DFT results

[DD-PBE0 on HSE06 geometries] diamond cubic Si (Fd-3m, cubic), lithium–gold complex (Li_i–Au_Si), charge -1, spin 1/2, about C1 symmetry, nucleus: Au with 4 Si at 2.35 to 2.44 Å and 1 Li at 2.44 Å, part of the defect, 2.44 Å from the atom with the most spin (remark: transition-metal guests' couplings missed their lab check; the orbital term is left out, and may be large): isotropic HFCC of gold-197 = -13.7 MHz, ¹⁹⁷Au hyperfine anisotropy parameter (A_∥ − a_iso)/2 = 16.6 MHz